{"compound": "EuMg2Ag(041) surface", "space_group": "Cmcm, #63", "method": "DFT (r2SCAN)", "E_vac − E_F [eV]": 3.01}
{"compound": "Y4C5(10-1) surface", "space_group": "P2/m, #10", "method": "DFT (r2SCAN)", "E_vac − E_F [eV]": 3.56}